First-principles data

Crystal & Symmetry & Case & Functional & Remark & Result \\
\hline
cobalt & - & (0001)-oriented slab, approx. thickness 15 Å, Cu instead of the outermost Co & DFT (PBEsol) & - & DOS near E$_F$ (about ±0.2 eV) 0.889 states/eV per atom; largest atomic spin magnetic moment 1.831 μB \\
SrZnSn2 & P21/m & (110) surface, 9.8 Å film & r2SCAN meta-GGA & doubtful: the cells may differ in a second way, such as a distortion that only some of them made, so their differences needn't come from the stated change & DOS near E$_F$ (about ±0.2 eV) 0.334 states/eV per atom \\
MgSc$_2$Hf & R-3m & (10-10) facet, 9.2 Å thick layer & DFT-LDA & - & DOS near E$_F$ (about ±0.2 eV) 1.414 states/eV per atom \\
Au$_2$Ag$_3$ & - & (100)-oriented slab, ~10 Å thick & HSEsol & doubtful & DOS near E$_F$ (about ±0.2 eV) 0.221 states/eV per atom \\
Rh$_3$Co$_4$ & R3m & - & vdW-DF-C09 & - & DOS near E$_F$ (about ±0.2 eV) 1.388 states/eV per atom; spin polarisation near the Fermi level -21.24 %; largest atomic spin magnetic moment 1.672 μB \\
MoPt$_3$ & Pmmm & (110) facet, 9.0 Å thick layer & HSE06 hybrid DFT & - & DOS near E$_F$ (about ±0.2 eV) 0.646 states/eV per atom \\
Ti3MoIr2 & Cmmm & - & DFT-LDA & - & DOS near E$_F$ (about ±0.2 eV) 0.451 states/eV per atom \\
hR24-WB3 & R-3m & (10-10) surface, 6.0 Å film & r2SCAN+SOC & - & DOS near E$_F$ (about ±0.2 eV) 0.341 states/eV per atom \\
neodymium monotelluride & - & (001)-oriented slab, approx. thickness 10 Å, Y instead of the outermost Nd & DFT (PBEsol) & doubtful & DOS near E$_F$ (about ±0.2 eV) 1.423 states/eV per atom \\
MnAu$_4$Ag & P4/mmm & (101) facet, 9.4 Å thick layer & r2SCAN+rVV10 & not the ground state; doubtful & DOS near E$_F$ (about ±0.2 eV) 0.353 states/eV per atom; spin polarisation near the Fermi level -0.66 % \\
Au$_4$Cu$_2$Zn$_3$ & - & (001)-oriented slab, roughly 12 angstroms thick, using the ordered phase's crystallographic axes & DFT (PBEsol) & - & DOS near E$_F$ (about ±0.2 eV) 0.269 states/eV per atom \\
ZrCoCu$_2$ & I4/mmm & - & HSE06 hybrid DFT & - & DOS near E$_F$ (about ±0.2 eV) 0.266 states/eV per atom; ⟨v$_F$⟩ 5.942 10⁵ m/s \\
In$_2$Sn$_5$ & Immm & (100) facet, 8.4 Å thick layer & GAM & - & DOS near E$_F$ (about ±0.2 eV) 0.501 states/eV per atom \\
Y$_3$Cu$_2$ & Cmmm & (100) facet, 4.4 Å thick layer & DFT-LDA & - & DOS near E$_F$ (about ±0.2 eV) 1.449 states/eV per atom \\
MoRu2Ni & Imm2 & - & r2SCAN meta-GGA & - & DOS near E$_F$ (about ±0.2 eV) 1.127 states/eV per atom; ⟨v$_F$⟩ 3.423 10⁵ m/s \\
Rh$_2$Pt$_3$ & I4/mmm & (001) facet, 9.7 Å thick layer & HSE06 hybrid DFT & - & DOS near E$_F$ (about ±0.2 eV) 1.208 states/eV per atom \\
PdAl2 & Fm-3m & (110) surface, 14.6 Å film & DFT (PBEsol) & - & DOS near E$_F$ (about ±0.2 eV) 0.406 states/eV per atom \\
BaPt$_4$B$_4$ & I4/m & (001) facet, 3.5 Å thick layer & r2SCAN meta-GGA & - & DOS near E$_F$ (about ±0.2 eV) 0.281 states/eV per atom \\
Pt$_2$Ag$_3$ & R-3m & (10-11) facet, 9.6 Å thick layer & HSE06 hybrid DFT & - & DOS near E$_F$ (about ±0.2 eV) 0.338 states/eV per atom \\
PtNi$_2$Sn$_4$ & R-3m & (10-11) facet, 10.7 Å thick layer & r2SCAN+rVV10 & - & DOS near E$_F$ (about ±0.2 eV) 0.483 states/eV per atom \\
B20 PtAl & - & - & DFT (PBEsol) & - & DOS near E$_F$ (about ±0.2 eV) 0.216 states/eV per atom \\
Ti$_2$Ni$_2$GeSi & Pmc2$_1$ & (010) facet, 21.1 Å thick layer & r2SCAN meta-GGA & - & DOS near E$_F$ (about ±0.2 eV) 0.484 states/eV per atom \\
WRu$_2$Ga & P4/mmm & (110) facet, 4.2 Å thick layer & DFT (PBEsol) & - & DOS near E$_F$ (about ±0.2 eV) 0.783 states/eV per atom \\
Ag5Cu3 & R3m & (11-20) surface, 7.0 Å film & r2SCAN+SOC & - & DOS near E$_F$ (about ±0.2 eV) 0.256 states/eV per atom \\
IrNi$_5$ & P-62m & (10-10) facet, 7.5 Å thick layer & DFT-LDA & - & DOS near E$_F$ (about ±0.2 eV) 1.744 states/eV per atom; spin polarisation near the Fermi level -40.90 %; largest atomic spin magnetic moment 0.755 μB \\
TiMoSe$_4$ & C2/m & 2D sheet, 2 layers thick & rVV10 & - & DOS near E$_F$ (about ±0.2 eV) 0.653 states/eV per atom \\
CaAgCuSi$_2$ & I-4m2 & (100) facet, 8.2 Å thick layer & SCAN+rVV10 & - & DOS near E$_F$ (about ±0.2 eV) 0.326 states/eV per atom \\
La$_3$PAs$_2$ & Immm & (001) facet, 19.3 Å thick layer & DFT (PBEsol) & - & DOS near E$_F$ (about ±0.2 eV) 0.271 states/eV per atom \\
Nb2Ti3C5 & C2/m & - & r2SCAN+D3(BJ)-ATM & - & DOS near E$_F$ (about ±0.2 eV) 0.269 states/eV per atom \\
Mo$_5$Ir$_4$Rh & P4/mmm & - & BEEF-vdW & - & DOS near E$_F$ (about ±0.2 eV) 0.567 states/eV per atom \\
NbInS$_2$ & - & (11-20)-oriented slab, approx. thickness 8 Å, Ta instead of the outermost Nb & r2SCAN meta-GGA & doubtful & DOS near E$_F$ (about ±0.2 eV) 0.514 states/eV per atom \\
HfPd$_2$Cu & I4/mmm & (100) facet, 3.9 Å thick layer & r2SCAN+SOC & doubtful & DOS near E$_F$ (about ±0.2 eV) 0.921 states/eV per atom \\